[r2SCAN] dizirconium silicide (I4/mcm), interstitial silicon (Siᵢ) (remark: not checked against measurements; a lower path may exist): pressure derivative of the migration enthalpy, ∂Hm/∂p, for jumps within the basal plane = -1.2 Å³, in-plane attempt frequency ν* (Vineyard), basal plane = 13 THz, modulus of the saddle-point imaginary phonon frequency for migration perpendicular to the c axis = 2.3 THz
[r2SCAN on r2SCAN+rVV10 geometries] Pca2_1 HfO₂ (001) slab in vacuum (4 cation layers), polar axis c, with 1 × (OH⁻ added on the positive face and H⁺ added on the negative face) per 26 Å² cell (remark: not checked against measurements; sensitive to the arrangement of H): vacuum level (VL) offset of the +P face with respect to the −P face = -0.03 eV
[PBE0-D3(BJ)//ωB97X-D3(BJ)] TiF₃(NH₃)⁺ + F + 2e⁻ channel in electron ionization of gaseous TiF₄(NH₃) (remark: not checked against measurements): thermochemical threshold at 0 K = 12.48 eV
[r2SCAN+rVV10] hydroxylated α-Al₂O₃(0001) surface with 15.3 bridging OH groups per nm², loss peak (mostly the O-H stretch of OH bonded to two Al; the lower in wavenumber of 2 such) in the infrared difference spectrum (after less before, reacting groups only, field normal to the surface, 20 cm-1 line width) of the step O-H* + MoF6 → O-MoF5* + HF, 1.4 nm² cell (remark: such values missed their lab check in r2SCAN+rVV10; the product may have lower forms): harmonic vibrational wavenumber ν̃ = 3811 cm^-1